HSE06 on r2SCAN geometries gives Ti migration by the vacancy mechanism in HfN (space group Fm-3m) (on Hf's site, paired with a vacancy of Hf) (remark: not checked against measurements; a hybrid on so coarse a k-mesh is unreliable in a metal; activation energies built on it missed their lab check) an E_m (3D) of 4.23 eV.
r2SCAN+rVV10//rev-vdW-DF2 predicts that the BH2OCH(CH2N(CH3)2)(CH3) adsorbate on the Ni(111) slab (remark: the same calculation in rev-vdW-DF2 missed its lab check on binding energies) has a harmonic free energy of adsorption at 10 Pa and 200 °C of -0.81 eV, a harmonic free energy of adsorption at 10 Pa and 300 °C of -0.53 eV and a harmonic free energy of adsorption at 10 Pa and 400 °C of -0.25 eV.
optB88-vdW//r2SCAN+rVV10 predicts that the reaction N-H* + HfCp(NMe2)3 → N-Hf(C5H5)(NMe2)2* + HNMe2 (HfCp(NMe2)3 = (cyclopentadienyl)tris(dimethylamido)hafnium) at a full inhibitor layer of hexafluoroacetylacetone (enol) (bound by Hhfac + NH2* → C5HO2F6* + NH3; 1.7 per nm²) on amorphous Si3N4 with 4.3 NH2 and 4.3 NH per nm² (1.16 nm² cell) (remark: not checked against measurements; its edge-sharing tetrahedra may be unusually reactive; one patch of a glass that a learned potential made; the separated products may be too high; the slab has a lower form) has a reaction energy to the fully separated products, referenced to the separated reactants of 0.81 eV.
r2SCAN gives an O atom (bonded to 1 In, 1 Ga and 1 Zn; 2.63 Å from the defect) at an O vacancy holding two H (charge +2; as one H on metal and a hydroxyl; the missing O was bonded to 2 In and 2 Zn; nearest metals In at 2.0 Å, In at 2.2 Å, Zn at 2.2 Å, Zn at 2.3 Å and Ga at 3.4 Å) in low-density amorphous structure of InGaZnO4 at 5.24 grams per cubic centimetre (remark: not checked against measurements; a learned potential made the glass; without the cell's charged background, about 0.2 eV higher per unit of positive charge; with the core hole its sign may differ) an initial-state O 1s core-level binding energy shift relative to the O average in the defect-free film of -0.08 eV and an initial-state O 1s core-level shift (CLS) from the same atom's binding energy in the pristine structure of 0.33 eV.
rev-vdW-DF2 predicts that the Al_Ti defect 4.7 Å beneath the Si-terminated (111) surface of C54-TiSi2 (axes a < b < c) (remark: this method missed its lab check on pure metals; the clean surface is partly reconstructed) has an energy to replace one titanium atom with aluminum using the elemental solids as reservoirs of 2.96 eV.
rev-vdW-DF2 on r2SCAN+rVV10 geometries predicts that one CH4 molecule in amorphous SiO2 of ordinary density, built by bond switching (remark: not checked against measurements; the glass is a bond-switching model) has a permeation energy barrier ΔE_perm (top of the easiest pathway through the glass, with the free gas as zero), median value for 5 cells of 1.44 eV and a 5-cell median of the bottleneck energy on the easiest diffusion path through the glass, relative to the most stable site of 1.67 eV.
PBEsol (partly with r2SCAN force constants) + T-matrix and Boltzmann transport predicts that silicon vacancies in 3C-silicon carbide (space group F-43m) (charge +2, no free-carrier scattering) (remark: the same calculation in r2SCAN missed its lab check on dopants that give free carriers; the defect's scattering is probably a little low; may not be converged in the phonon mesh; the change in the bonds probably reaches beyond the atoms calculated; rough, as its electronic state depends on the k-points; a lower structure may have been missed; this charge state may not be the stable one; sensitive to a small gap between the defect's levels) has a number density of defects degrading the 300 K lattice thermal conductivity by 10% of 2.9e+18 cm⁻³ and a number density of defects degrading the 300 K lattice thermal conductivity by 50% of 4e+19 cm⁻³.
transition-state theory on rev-vdW-DF2//r2SCAN+rVV10 gives the reaction MoOCl4 → MoOCl3* + Cl* at a full inhibitor layer of (dimethylamino)trimethylsilane (bound by SiMe3(NMe2) → SiC5H14N* + ½ H2; 2.0 per nm²) on clean tungsten (110) surface (1.48 nm² cell, gas at 10 Pa) (remark: not checked against measurements; other bonds change too; the inhibitors move aside, over an unknown barrier; the product can fall back, so it assumes a further step that takes 1 s; with estimated vibrations) a log₁₀ of the net reaction rate per surface site (s⁻¹) at 250 °C, side reactions ignored of 1.2, a log₁₀ of the net reaction rate per surface site (s⁻¹) at 400 °C, side reactions ignored of 0.9 and a log₁₀ of the net reaction rate per surface site (s⁻¹) at 550 °C, side reactions ignored of 0.8.
HSE06 predicts that the O vacancy in sinoite (disilicon dinitride oxide) (charge -1, spin 1/2, about C1 symmetry, nucleus: Si with 1 O at 1.64 Å and 3 N at 1.72 to 1.74 Å, 3.18 Å from the atom with the most spin) (remark: the isotropic part lacks core polarization) has a ²⁹Si A-tensor principal component of least magnitude of -58.3 MHz, an intermediate-magnitude principal value of the ²⁹Si hyperfine tensor of -58.4 MHz and a ²⁹Si principal hyperfine coupling constant of largest magnitude of -64.9 MHz.
ωB97M-V//ωB97X-D3(BJ) predicts that the gas-phase dissociative electron attachment e⁻ + SbHMe2 → SbMe2 + H⁻ (remark: not checked against measurements) has a thermochemical threshold at 0 K of 2.03 eV.
r2SCAN-D4//ωB97X-D3(BJ) predicts that gaseous SeH(NMe2) (name: (dimethylamido)hydridoselenium) (remark: not checked against measurements) has a VIE of 8.70 eV, an adiabatic ionisation potential (AIP) of 7.49 eV, an adiabatic electron affinity (AEA) with the anion as a loose complex of fragments of 0.73 eV and a vertical photodetachment energy of the anion (loosely associated fragments) of 2.54 eV.
B2GP-PLYP-D3(BJ)//ωB97X-D3(BJ) predicts that the gas-phase dissociative ionization e⁻ + GaMe(OH) → GaMe⁺ + OH + 2 e⁻ (remark: not checked against measurements) has a thermochemical threshold at 0 K of 10.70 eV.
binary-encounter-Bethe (BEB) theory on Hartree-Fock orbitals with an ωB97M-V threshold gives gaseous MoMeF3 (name: trifluoro(methyl)molybdenum) (remark: not checked against measurements; Hartree-Fock's electronic state may differ from DFT's) a rate coefficient for ionization by electron impact (Maxwell–Boltzmann distribution, k_BT_e = 2 eV) of 1.4e-16 m³/s, a rate coefficient for ionization by electron impact (Maxwell–Boltzmann distribution, k_BT_e = 3 eV) of 1.1e-15 m³/s, a rate coefficient for ionization by electron impact (Maxwell–Boltzmann distribution, k_BT_e = 5 eV) of 8.2e-15 m³/s and a rate coefficient for ionization by electron impact (Maxwell–Boltzmann distribution, k_BT_e = 10 eV) of 5e-14 m³/s.
a collision-limit estimate on PBE0-D3(BJ) predicts that the gas-phase reaction RhCl(CO)2 → Rh(CO)2 + Cl (remark: not checked against measurements) has a log10 of the upper-bound first-order rate constant (s⁻¹) in the high-pressure limit at 200 °C of -22.7, a log10 of the upper-bound first-order rate constant (s⁻¹) in the high-pressure limit at 300 °C of -15.8 and a log10 of the upper-bound first-order rate constant (s⁻¹) in the high-pressure limit at 400 °C of -10.9.
PBEsol on r2SCAN+rVV10 geometries predicts that an m-HfO2 (-111) slab in vacuum (P21/c, 6 cation layers) (2×1 cell, bare, doped with 1 Si for Hf per 87 Å² cell, dopants in the second cation layer) (remark: the same calculation in r2SCAN+rVV10 missed its lab check) has an E_seg(Si) relative to a mid-film site (negative means segregation is preferred) of -0.206 eV per Si.
r2SCAN + SOC gives L21 Ni2ScAl (remark: not checked against measurements) a total Fermi surface area, summed over both spins of 33.8 Å⁻², an average Fermi velocity of 5.33 ×10⁵ m/s and a density of states at the Fermi level of 0.541 states/(eV atom).